Computed values

Formula, Case, Functional, Remark, "Eb(F) referenced to F interstitial 5.4 Å inside a-InGa3Zn2O8, bound > 0, EF = EV of a-InGa3Zn2O8 [eV]"
V_O + F near the interface of a-HfO2 on a-InGa3Zn2O8, "depth in a-InGa3Zn2O8 = 1.4 Å, relative to interface 1", DFT-r2SCAN, one site in one model; includes a wider rearrangement of the stack; a lower state of another sort isn't counted; a lower structure may be missing; not checked against measurements, 0.53